When the [Ru(C2H3O2)(H2O)5]²⁺ complex in water (octahedral, doublet, ligand bound by 1 carboxyl O; ligand, in any protonation state: acetate) is calculated with ωB97M-V/SMD//B3LYP-D4 with no outer waters, the Ru-O(carboxyl) bond order (Wiberg) is 0.54, the lowest Wiberg index between ruthenium and an aqua ligand is 0.32 and the largest Ru–water Wiberg bond order is 0.40.

We ran ωB97M-V/SMD//B3LYP-D4 with no outer waters on aqueous [Ru(C2H2O2S)(H2O)4]⁺ (octahedral, doublet, ligand bound by 1 carboxyl O and 1 thiol S; ligand, in any protonation state: thioglycolate) and found that its Ru-O(carboxyl) bond order (Wiberg) is 0.43, its Wiberg bond order from Ru to the ligand's thiol S is 1.1, its lowest Wiberg index between ruthenium and an aqua ligand is 0.20 and its largest Ru–water Wiberg bond order is 0.34.